DFT results

| Formula | Case | Theory | Remark | Result |
|---|---|---|---|---|
| SiHCl3 adsorbed on Si-terminated CoSi2(111) precovered with 1.3 iPr-amd per nm² | 1.49 nm² cell, iPr-amd: N,N'-diisopropylacetamidinate | rev-vdW-DF2 | this method missed its lab check on clean surfaces | ΔE_ads (negative for stable adsorption) -0.42 eV |
| AlHCl2 adsorbed on Al/Cu-terminated η2-CuAl (001) (b < c < a axis convention) | - | r2SCAN+rVV10//rev-vdW-DF2 | the same calculation in rev-vdW-DF2 missed its lab check | ΔE_ads (negative for stable adsorption) -2.23 eV; ΔE_f (vs. Al(s), HCl(g), H2(g)) -3.91 eV |
| SiH(CH3)3 adsorbed on Mo(110) precovered with 5.3 I per nm² | 1.12 nm² cell | optB88-vdW//rev-vdW-DF2 | the same calculation in rev-vdW-DF2 missed its lab check on clean surfaces | ΔE_ads (negative for stable adsorption) -0.44 eV |
| CH3CH2OH adsorbed on clean IrO2(110) | associative (non-dissociative) adsorption at 0.83 nm⁻² | rev-vdW-DF2 | the same calculation in r2SCAN+rVV10 missed its lab check; the thin slab distorts; at best metastable, as a reacted form is lower in r2SCAN+rVV10 | binding energy to the surface (negative if bound) -2.28 eV |
| (CH3)2NNH2/Ru(0001) precovered with cod at a density of 1.3 nm⁻² | 1.59 nm² cell, cod: 1,5-cyclooctadiene | rev-vdW-DF2 | this method missed its lab check on clean surfaces | ΔE_ads (negative for stable adsorption) -1.42 eV |
| RuO4 adsorbed on Si0.5Ge0.5(100), with OH on each dimer's Si and H on its Ge, on alternate sides of the row | coverage 0.82 per nm², intact | rev-vdW-DF2//r2SCAN+rVV10 | not checked against measurements; one random arrangement of the alloy; at best metastable, as a reacted form is lower in r2SCAN+rVV10; a bond of the surface opens | binding energy to the surface (negative if bound) -2.13 eV |
| SiH3(NiPr2) adsorbate on a bare β-Si3N4(0001) slab | associative (non-dissociative) adsorption at 0.67 nm⁻² | RPBE-D3//r2SCAN+rVV10 | not checked against measurements; the surface is metastable, as it has a lower form; at best metastable, as a reacted form is lower in r2SCAN+rVV10 | binding energy to the surface (negative if bound) -1.41 eV |
| octafluorocyclobutane adsorbed on bare monoclinic HfO2(001) | coverage 0.95 per nm², intact | RPBE-D3//r2SCAN+rVV10 | not checked against measurements; the surface is metastable, as it has a lower form; a bond of the surface opens | binding energy to the surface (negative if bound) -0.18 eV |
| AlH(N(CH3)2)2 adsorbed on Al-terminated D023-ZrAl3(110) | - | r2SCAN+rVV10//rev-vdW-DF2 | the same calculation in rev-vdW-DF2 missed its lab check | ΔE_ads (negative for stable adsorption) -3.30 eV; formation energy referenced to solid Al and gas-phase CH4, NH3 and H2 0.93 eV |
| SiH2Cl2/TaSi2(10-12) (Si termination, N(CH3)2 precoverage 3.9 nm⁻²) | simulation cell of 1.53 nm² in the surface plane | RPBE//rev-vdW-DF2 | the same calculation in rev-vdW-DF2 missed its lab check on clean surfaces; an adsorbed state may be short-lived; it may split as it lands | ΔE_ads (negative for stable adsorption) 0.21 eV |
| CH3NCH2/Pt(111) | - | rev-vdW-DF2 | this method missed its lab check | ΔE_ads (negative for stable adsorption) -1.63 eV; formation energy E_f with respect to gaseous CH4, NH3 and H2 1.48 eV |
| octafluorocyclobutane adsorbed on fluorinated wurtzite ZnO(10-10), with 11.9 F per nm² | associative (non-dissociative) adsorption at 0.75 nm⁻² | HSE06-D3//r2SCAN+rVV10 | not checked against measurements; the surface is metastable, as it has a lower form | binding energy to the surface (negative if bound) -0.35 eV |